Q: What does DFT-PBEsol give for the band of the Si-H stretch of SiH bonded to three Si (2 modes per cell) at the reacting site before the step N-H* + MoO2Cl2 → N-MoO2Cl* + HCl on Si(100)-(2×1) surface made up of H–Si–Si–NH$_{2}$ dimers with all NH$_{2}$ groups on one side of the row (cell covering 1.2 square nanometres)?
A: The average length of the stretching bonds is 1.512 Å.

Q: What does hybrid DFT (HSE06) give for an Al substitutional on Ti (Al$_\text{Ti}$) in rutile (titanium(IV) oxide) (charge 0, spin 1/2, about C1 symmetry, nucleus: Al with 6 O at 1.87 to 1.95 Å, part of the defect, 1.95 Å from the atom with the most spin) (remark: the isotropic part lacks core polarization)?
A: The ²⁷Al isotropic hyperfine coupling constant is -18.6 MHz and the b(²⁷Al) = (A$_{∥}$ − A$_{iso}$)/2 is 1.07 MHz.

Task: estimate the r²SCAN+rVV10 result for SiH2I2 adsorbed on W(110), with half a layer of O in threefold hollows (2×1) (coverage 0.88 per nm², intact) (remark: not checked against measurements; at best metastable, as a reacted form is lower in r2SCAN+rVV10).
Answer: adsorbate binding energy E$_{b}$ (more negative = stronger binding) -0.81 eV

Q: What does PBE0-D3(BJ)/SMD//B3LYP-D4 with no outer waters give for the ligand substitution [Bi(H$_{2}$O)$_{8}$]³⁺ + C$_{2}$H$_{2}$N$_{3}$⁻ → [Bi(C$_{2}$H$_{3}$N$_{3}$)(OH)(H$_{2}$O)$_{4}$]²⁺ + 3 H$_{2}$O in water (ligand, in any protonation state: 1,2,4-triazole) (remark: the same calculation in ωB97M-V/SMD missed its lab check; the method's mean absolute error on like measurements is 8.8 log units)?
A: The decadic logarithm of the complexation constant at 25 °C is 17.3.

Task: estimate the r²SCAN+rVV10 result for bis(bis(trimethylsilyl)amido)tin adsorbed on bare Cu(111) (adsorbed as the whole molecule, 0.67 per square nanometre).
Answer: shortest bond from adsorbate Sn to surface Cu 2.58 Å, largest change in Si-C bond length on adsorption 0.012 Å and largest change in Si-N bond length on adsorption 0.010 Å

Q: What does r²SCAN+rVV10//rev-vdW-DF2 give for the reaction cyclo[CCHCH(O)CHCHCH]* → cyclo[CCCH(O)CHCHCH]* + H* on Mo(321) (remark: the same calculation in rev-vdW-DF2 missed its lab check)?
A: The transition-state energy relative to the adsorbed reactant is 0.22 eV.

Q: What does transition-state theory on r²SCAN+rVV10 give for the reaction Si-C + H2O → Si-OH + H-C of one molecule with one Si-C bond in organosilicate glass (SiCOH) with 25% of the bridging O atoms replaced by CH$_{2}$ (Si$_{32}$C$_{16}$O$_{48}$H$_{32}$ supercell) (one bond chosen as representative, 1.87 Å long, coordination 2 O + 2 C at the attacked Si and 2 H + 2 Si at the leaving C, angles to the bond at that C 108°, 108°, 120°) (remark: not checked against measurements; the glass is a bond-switching model; no tunnelling or back reaction)?
A: The log₁₀ A (pre-exponential factor A in s⁻¹, with zero-point correction, 900 °C) is 12.0.

Q: What does r²SCAN with semicore states give for an O atom (bonded to 2 In and 2 Zn at 1.99 to 2.20 Å) in amorphous InGaZnO4 of low density (4.75 g/cm³) (defect-free, quenched sample 5) (remark: such values missed their lab check; a learned potential made the glass)?
A: The ¹⁷O C_Q is -2.58 MHz.